The Sc-N pair (Sc_Ga–N_i) in GaN (Cs geometry, charge q = +1) was studied in RPBE at r2SCAN's lattice, where its N-N bond distance at the defect site equals 1.265 Å.
The N-N pair (N_O–N_O) in rhombohedral AlLaO3 (space group No. 167) (C1-symmetric defect with net charge +3) was studied in DFT (r2SCAN), where its N-N bond distance at the defect site equals 1.183 Å and its total spin magnetic moment equals 1 μB.
Within RPBE at r2SCAN's lattice, the Ge-N pair (Ge_Al–N_i) in AlN (Cs geometry, charge q = 0) is found to have a N-N bond distance at the defect site of 1.481 Å.